## β-PbF₂(111) surface
r2SCAN+rVV10 results
surface energy: 0.37 J/m^2

## Rb₂LiGdH₆(331) surface [Fm3̄m]
r2SCAN results
surface energy: 0.31 J/m^2

## Lu₃Bi(BO₃)₄(112̄3) surface [R3]
r2SCAN results
remark: perhaps lowered by a distortion
surface energy: 1.08 J/m^2

## Zn₂Sn₂Sb₃As(001) surface [C2]
r2SCAN+rVV10 results
remark: may be polar
surface energy: 0.71 J/m^2

## KPt₄Si₄(110) surface [I422]
r2SCAN results
surface energy: 0.78 J/m^2

## ThFe₂B₂(111) surface [Fddd], spin polarization neglected
r2SCAN results
surface energy: 1.95 J/m^2

## ThRuInH₂(0001) surface [P6₃/mmc]
PBEsol results
surface energy: 1.23 J/m^2

## Cd6Te5S [Cm], (010) surface
r2SCAN+rVV10 results
surface energy: 0.37 J/m^2

## SiBCP [Pmm2], (071) surface
r2SCAN+rVV10 results
remark: may be polar
surface energy: 3.05 J/m^2

## ScFeGa₅(100) surface [P4/mmm]
r2SCAN results
surface energy: 1.27 J/m^2

## YTi3TaN5 [Pmmn], (102) surface
PBEsol results
surface energy: 1.69 J/m^2

## Rb₂MgH₄(210) surface [Pnma]
r2SCAN results
surface energy: 0.22 J/m^2

## NiIrP₆(210) surface [Pn3̄]
r2SCAN results
surface energy: 1.28 J/m^2

## Ta2FeOsAl2 [Cmcm], (110) surface
r2SCAN results
surface energy: 2.43 J/m^2

## ZnSnN₂(001) surface [P4̄m2]
r2SCAN results
remark: may be polar
surface energy: 1.44 J/m^2

## Ag₂CdSnSeS₃(112̄) surface [Cm]
r2SCAN+rVV10 results
surface energy: 0.55 J/m^2

## Hf₂ZrTa₂Fe₂Os₅Ir₃Al₅(112̄) surface [C2], spin polarization neglected
r2SCAN results
remark: may be polar
surface energy: 3.15 J/m^2

## Ti₄Al₃Si₅(211) surface [Amm2]
r2SCAN results
surface energy: 1.72 J/m^2

## TiWO₄(111) surface [P2₁/c]
r2SCAN results
surface energy: 1.05 J/m^2

## ordered NiGe₀.₇₅Si₀.₂₅(103) surface [P2₁/m], spin polarization neglected
r2SCAN+rVV10 results
surface energy: 1.95 J/m^2

## CsAgTe [R-3], (12-32) surface
r2SCAN+rVV10 results
remark: perhaps lowered by a distortion
surface energy: 0.30 J/m^2

## Li₃Ta₈Ir₈Al₃Sn₅(112̄) surface [Cm]
r2SCAN results
remark: may be polar
surface energy: 2.29 J/m^2

## Ag₄CrSn₃Te₈(011̄2) surface [R3̄m]
r2SCAN results
surface energy: 0.26 J/m^2

## NaBiTe₂(210) surface [Fd3̄m]
r2SCAN+rVV10 results
surface energy: 0.43 J/m^2